Simulation summary

When BaAgScSe<sub>3</sub> (Cmcm, no. 63) is calculated with r2SCAN+rVV10, the hole mass (along a) is 0.32 m_e, the hole mass (along c) is 0.85 m_e and the hole mass (along b) is 1.4 m_e.
We ran r2SCAN+rVV10 on RhIBr<sub>2</sub> (C2/m, no. 12) and found that its hole mass (at 16° from [10−1]) is 1.2 m_e, its hole mass (along b) is 1.7 m_e and its hole mass (at 16° from [101]) is 2.2 m_e.
When CaScInCl<sub>6</sub> (P-31c, no. 163) is calculated with r2SCAN+rVV10, the hole mass (in the ab plane) is 1.0 m_e and the hole mass (along c) is 0.81 m_e.
When RbNa<sub>2</sub>Au<sub>3</sub>P<sub>2</sub> (R-3m, no. 166) is calculated with DFT-r2SCAN, the hole mass (in the ab plane) is 0.25 m_e and the hole mass (along c) is 1.7 m_e.
We ran r2SCAN+U on KLi6UO6 (R-3m) and found that its hole mass (along c) is 47 m_e.
When CsRb3Cl4 (Cmmm) is calculated with r2SCAN+rVV10, the hole mass (along c) is 3.2 m_e, the hole mass (along a) is 3.5 m_e and the hole mass (along b) is 5.7 m_e.
When C22H32N2O11 (P1) is calculated with r2SCAN+rVV10, the hole mass (at 3° from a) is 11 m_e, the hole mass (at 6° from c) is 32 m_e and the hole mass (at 3° from the normal to the ac plane) is 47 m_e.
When Cs2LaYSe4 (P2/m) is calculated with r2SCAN+rVV10, the hole mass (at 4° from a) is 0.62 m_e, the hole mass (along b) is 0.80 m_e and the hole mass (at 4° from the normal to the ab plane) is 3.7 m_e.
We ran DFT-r2SCAN on Na<sub>2</sub>SrPuS<sub>4</sub> (P2/m, no. 10) and found that its hole mass (along b) is 0.79 m_e, its hole mass (at 6° from [10−1]) is 2.8 m_e and its hole mass (at 4° from [101]) is 6.1 m_e.
We ran DFT-r2SCAN on Na3BiSc2Se6 (C2/m) and found that its hole mass (at 5° from a) is 0.76 m_e, its hole mass (along b) is 0.90 m_e and its hole mass (at 5° from the normal to the ab plane) is 12 m_e.
We ran r2SCAN+rVV10 on CsLaMgSe₃ (#63) and found that its hole mass (along a) is 1.0 m_e, its hole mass (along b) is 4.9 m_e and its hole mass (along c) is 12 m_e.
When Al<sub>4</sub>SiC<sub>4</sub> (P6<sub>3</sub>mc, no. 186) is calculated with DFT-r2SCAN, the hole mass (in the ab plane) is 1.7 m_e and the hole mass (along c) is 21 m_e.
When SrCu<sub>2</sub>F<sub>8</sub> (I-4, no. 82) is calculated with DFT-r2SCAN, the hole mass (along c) is 28 m_e.
When Ba3Ti2MoO9 (C2/m) is calculated with r2SCAN+U, the hole mass (at 5° from [10−1]) is 1.2 m_e, the hole mass (at 14° from [101]) is 6.7 m_e and the hole mass (along b) is 8.5 m_e.
When LiCdPO<sub>4</sub> (Pna2<sub>1</sub>, no. 33) is calculated with DFT-r2SCAN, the hole mass (along c) is 2.5 m_e, the hole mass (along a) is 3.4 m_e and the hole mass (along b) is 4.5 m_e.
When NaMoSbO<sub>5</sub> (P2<sub>1</sub>/c, no. 14) is calculated with DFT-r2SCAN, the hole mass (along c) is 4.2 m_e, the hole mass (along b) is 6.6 m_e and the hole mass (normal to the bc plane) is 17 m_e.
When scandium oxide bromide (ScOBr) (Pmmn, no. 59) is calculated with r2SCAN+rVV10, the hole mass (along b) is 0.70 m_e and the hole mass (along a) is 2.9 m_e.
When Na<sub>3</sub>FeSiO<sub>4</sub>(CO<sub>3</sub>) (P2<sub>1</sub>/m, no. 11) is calculated with r2SCAN+U, the hole mass (along b) is 2.0 m_e, the hole mass (along a) is 18 m_e and the hole mass (along c) is 43 m_e.
When FrRa<sub>2</sub>Co<sub>2</sub>F<sub>9</sub> (R3m, no. 160) is calculated with r2SCAN+U, the hole mass (in the ab plane) is 41 m_e.
When Bi<sub>3</sub>AlO<sub>6</sub> (Cmc2<sub>1</sub>, no. 36) is calculated with DFT-r2SCAN, the hole mass (along c) is 1.9 m_e, the hole mass (along b) is 2.4 m_e and the hole mass (along a) is 3.5 m_e.
We ran DFT-r2SCAN on LaSc3(BO3)4 (C2/c) and found that its hole mass (along b) is 1.6 m_e, its hole mass (at 2° from a) is 3.2 m_e and its hole mass (at 2° from the normal to the ab plane) is 6.1 m_e.
We ran r2SCAN+rVV10 on Na<sub>3</sub>GeSe<sub>3</sub> (P2<sub>1</sub>/c, no. 14) and found that its hole mass (at 15° from a) is 0.61 m_e, its hole mass (along b) is 1.6 m_e and its hole mass (at 15° from the normal to the ab plane) is 2.5 m_e.
When SbCl<sub>2</sub>F<sub>5</sub> (P-1, no. 2) is calculated with r2SCAN+rVV10, the hole mass (at 26° from [10−1]) is 21 m_e and the hole mass (at 2° from [101]) is 28 m_e.
We ran r2SCAN+rVV10 on Rb<sub>3</sub>BAsP (Cc, no. 9) and found that its hole mass (at 14° from the normal to the bc plane) is 1.9 m_e, its hole mass (at 14° from c) is 2.5 m_e and its hole mass (along b) is 3.5 m_e.
When RbGaThBr<sub>6</sub> (P-31c, no. 163) is calculated with r2SCAN+rVV10, the hole mass (in the ab plane) is 16 m_e and the hole mass (along c) is 29 m_e.
When Li<sub>2</sub>AtBr (P3m1, no. 156) is calculated with r2SCAN+rVV10, the hole mass (in the ab plane) is 0.89 m_e and the hole mass (along c) is 48 m_e.
We ran DFT-r2SCAN on Rb2PbIn2O6 (C2/m) and found that its hole mass (along b) is 2.5 m_e, its hole mass (along a) is 5.0 m_e and its hole mass (normal to the ab plane) is 26 m_e.
We ran DFT-r2SCAN on Ba2RhH5 (I4mm) and found that its hole mass (in the ab plane) is 1.7 m_e and its hole mass (along c) is 7.6 m_e.
When CsCuZrBr<sub>6</sub> (C2, no. 5) is calculated with r2SCAN+rVV10, the hole mass (along b) is 3.8 m_e and the hole mass (along a) is 11 m_e.
We ran DFT-r2SCAN on manganese iodate (Mn(IO<sub>3</sub>)<sub>2</sub>) (P2<sub>1</sub>, no. 4) and found that its hole mass (along c) is 2.9 m_e, its hole mass (along a) is 5.7 m_e and its hole mass (along b) is 6.4 m_e.
We ran DFT-r2SCAN on BaLa<sub>2</sub>TeO<sub>7</sub> (P2<sub>1</sub>/c, no. 14) and found that its hole mass (along b) is 5.2 m_e, its hole mass (at 7° from the normal to the ab plane) is 5.3 m_e and its hole mass (at 7° from a) is 6.9 m_e.
We ran r2SCAN+rVV10 on C₄H₁₀I₃NOPb (P2₁2₁2₁, #19) and found that its hole mass (along b) is 0.81 m_e and its hole mass (along a) is 1.8 m_e.